Simulation summary

Task: estimate the r2SCAN result for BaCaAg [P21/c].
Answer: principal EFG component Vzz at the Ba site 4.42 ×10²¹ V/m², EFG asymmetry (Ba) 0.82, magnitude of e²qQ/h at the Ba site 25.2 MHz, max. NQR freq. (Ba) 13.9 MHz, principal EFG component Vzz at the Ca site 1.59 ×10²¹ V/m² and EFG asymmetry (Ca) 0.29

Task: estimate the r2SCAN result for ScZrMnCo3 [R3m].
Answer: principal EFG component Vzz at the Sc site 0.67 ×10²¹ V/m², EFG asymmetry (Sc) 0.00, magnitude of e²qQ/h at the Sc site 3.56 MHz, max. NQR freq. (Sc) 0.763 MHz, principal EFG component Vzz at the Zr site 2.33 ×10²¹ V/m² and EFG asymmetry (Zr) 0.00